compound; space group; system; experiment; functional; remark; result
1T-HfS2; P-3m1; -; -; PBE+D3(BJ); -; hole mass (harmonic mean over directions) 0.664 m_e
rhombohedral ordered InSe0.5S0.5; #160; -; -; LDA; -; hole mass (harmonic mean over directions) 0.171 m_e
MoSSe; -; two-dimensional (2D) nanosheet, in-plane uniaxial ε = -1.5%, ⊥ shortest lattice translation; -; GGA-PBEsol; -; "hole mass (harmonic mean over directions) 0.684 m_e; energy relative to the unstrained cell 2.835 meV/atom; uniaxial stress, positive in tension -1.929 N/m"
InGaZnO4; R3m; +2% uniaxial strain along [11-20], other dimensions held; -; AM05; doubtful; hole mass (harmonic mean over directions) 1.000 m_e
orthorhombic HfSn3O8; #65; at p = 3 GPa; -; GGA-PBEsol; -; hole mass (harmonic mean over directions) 0.992 m_e
GeSiC2; R3m; -; -; GGA-PBEsol; -; hole mass (harmonic mean over directions) 0.424 m_e
tetragonal BaSrTi2O6; #123; (110)-plane biaxial strain: -1.5%; -; GGA-PBEsol; -; "hole mass (harmonic mean over directions) 1.162 m_e; energy relative to the unstrained cell 7.190 meV/atom; mean in-plane stress, positive in tension -6.097 GPa"
hexagonal CsCdBr3; -; +0.5% uniaxial deformation along [0001]; -; r²SCAN; doubtful; hole mass (harmonic mean over directions) 0.965 m_e
α-NaS; #189; -; -; GLLB-SC; -; hole mass (harmonic mean over directions) 1.219 m_e
tetragonal ordered Cd0.5Zn0.5Te; #115; -; -; GGA-PBE; -; hole mass (harmonic mean over directions) 0.151 m_e
rhombohedral Ag2TaAsO6; #148; -; -; LDA; -; hole mass (harmonic mean over directions) 1.901 m_e
SiGe; P21/m; -; -; GFN1-xTB (tight binding); -; hole mass (harmonic mean over directions) 0.172 m_e
orthorhombic BaSrPb2O6; #44; shear strain of +4.5% between the [100] and [010] directions; -; WC; -; "hole mass (harmonic mean over directions) 2.057 m_e; energy relative to the unstrained cell 2.743 meV/atom; shear stress 1.291 GPa"
trigonal HfSnSe4; #164; (0001)-plane biaxial strain: +0.8%; -; PBE+D3(BJ); doubtful: the gap is so narrow that the bands may be inverted; hole mass (harmonic mean over directions) 0.471 m_e
WCrO6; P21; -; -; GGA-PBEsol; doubtful; hole mass (harmonic mean over directions) 1.505 m_e
Li4SiGeO6; Cm; +2.4% uniaxial strain along [001], other dimensions held; -; GGA-PBEsol; -; "hole mass (harmonic mean over directions) 2.887 m_e; energy relative to the unstrained cell 2.010 meV/atom; uniaxial stress, positive in tension 3.190 GPa"
stishovite (SiO2); -; shear strain of +4.5% between the [001] and [110] directions; -; GGA-PBE; doubtful: the differences between the cells may be largely numerical noise or rounding; hole mass (harmonic mean over directions) 1.281 m_e
YAlN2; P3m1; -; -; r²SCAN; -; hole mass (harmonic mean over directions) 1.792 m_e
In2Al2AsSb3; Pmm2; -0.8% biaxial strain in the (100) plane; -; GGA-PBE; -; hole mass (harmonic mean over directions) 0.097 m_e
orthorhombic Si3TiO8; #65; -; -; GGA-PBE; doubtful; hole mass (harmonic mean over directions) 1.333 m_e
cubic LaAlO3; #221; (111) plane strained biaxially by +2.4%, remaining dimensions unchanged; -; rSCAN; -; hole mass (harmonic mean over directions) 0.934 m_e
tetragonal YSc2InN4; #119; -; -; r²SCAN; -; hole mass (harmonic mean over directions) 0.428 m_e
rhombohedral Al6MoO12; #148; shear strain of +1.12% between the [11-20] and [1-100] directions; -; r²SCAN; doubtful; hole mass (harmonic mean over directions) 1.018 m_e
cubic ordered Ge0.5Sn2.5N4; #216; -3% uniaxial deformation along [001]; -; GGA-PBEsol; doubtful; hole mass (harmonic mean over directions) 0.733 m_e
hexagonal Li6MgO4; #186; -; -; GGA-PBE; -; hole mass (harmonic mean over directions) 1.518 m_e
Zn5S2SeTe2; C2221; -; -; GGA-PBE; -; "hole mass (harmonic mean over directions) 0.252 m_e; energy relative to the Imm2 order -1.178 meV/atom"
monoclinic Ge2OF5; #12; -; -; LDA; doubtful; hole mass (harmonic mean over directions) 2.622 m_e
rhombohedral GaBN2; #160; at p = 10 GPa; -; LDA; -; hole mass (harmonic mean over directions) 0.620 m_e
trigonal ordered Sn0.2Si0.8C; #156; +1% uniaxial deformation along [1-100]; -; GFN1-xTB (tight binding); -; "hole mass (harmonic mean over directions) 1.112 m_e; energy relative to the unstrained cell 1.244 meV/atom; uniaxial stress, positive in tension 3.417 GPa"
LiSbS3; R3c; -; -; r²SCAN; -; hole mass (harmonic mean over directions) 0.807 m_e
moschelite (HgI); I4/mmm; -; -; rev-vdW-DF2; -; hole mass (harmonic mean over directions) 0.547 m_e
trigonal TiO2; #154; in the unit cell of SnO2; unstrained TiO2 (anatase, I41/amd): hole mass = 0.8 m_e; GGA-PBEsol; doubtful; hole mass (harmonic mean over directions) 2.105 m_e